Compound	System	Theory	Remark	Initial-state O 1s binding-energy shift (relative to its element's mean in the defect-free film) [eV]	Initial-state O 1s binding-energy shift (relative to the same atom without the defect) [eV]
low-density amorphous InGaZnO4 (5.53 g/cm³)	O atom (bonded to 3 Ga; 2.78 Å from the defect) at an O vacancy (charge 0; the missing O was bonded to 1 Ga and 3 Zn; nearest metals Zn at 1.7 Å, Ga at 1.8 Å, Zn at 2.2 Å, Zn at 3.3 Å and Zn at 3.5 Å)	DFT-r2SCAN	not checked against measurements; a learned potential made the glass; with the core hole its sign may differ	-0.13	-0.02